First-principles data

Q: What does r2SCAN+rVV10 give for a C atom (bonded to 2 C and N) of intact adsorbed aniline on bare GaN(10-10) surface (adsorption density 1.01 nm⁻²)?
A: The shortest C–C bond length is 1.39 Å, the longest C-C bond distance is 1.40 Å, the interatomic distance between bonded C and N atoms is 1.43 Å and the height h above the top non-H atom of the adsorbate-free slab is 2.3 Å.

Task: estimate the rev-vdW-DF2//r2SCAN+rVV10 result for the reaction Mo(CO)6 → MoC6O6(NH2)* (in which the surface's Si-N bond parts, with what it took from the surface in brackets) at a full inhibitor layer of benzenethiol (bound by PhSH + NH2* → C6H5S* + NH3; 3.4 per nm²) on amorphous Si3N4 with 4.3 NH2 and 4.3 NH per 100 Å² of surface (cell footprint 1.16 nm²) (remark: not checked against measurements; its edge-sharing tetrahedra may be unusually reactive; one patch of a glass that a learned potential made; the slab has a lower form).
Answer: ΔE_TS (vs. separated reactants) 2.61 eV, activation barrier from the adsorbed state 2.98 eV, ΔE‡ shift of the TS level by the inhibitor (inhibited − uninhibited, best site on each) 1.57 eV and adsorbed-product state energy with respect to the isolated reactants 0.99 eV

Q: What does ωB97M(2)//PBE0-D3(BJ) give for the gas-phase reaction MoO2Et2 → MoO2HEt + C2H4 (remark: not checked against measurements)?
A: The enthalpy change of the reaction at 298 K is 122.2 kJ/mol.

Task: estimate the binary-encounter-Bethe (BEB) theory on Hartree-Fock orbitals with an ωB97M-V threshold result for gaseous Mo(CO)5(CNMe) (name: pentacarbonyl(methyl isocyanide)molybdenum) (remark: not checked against measurements; its ionization threshold is unsure; Hartree-Fock's electronic state may differ from DFT's).
Answer: electron-impact total ionization cross section (TICS) at 8 eV 0.212 Å², electron-impact total ionization cross section (TICS) at 10 eV 1.36 Å², electron-impact total ionization cross section (TICS) at 12 eV 2.47 Å², electron-impact total ionization cross section (TICS) at 15 eV 3.91 Å², electron-impact total ionization cross section (TICS) at 20 eV 7.54 Å² and electron-impact total ionization cross section (TICS) at 30 eV 15.0 Å²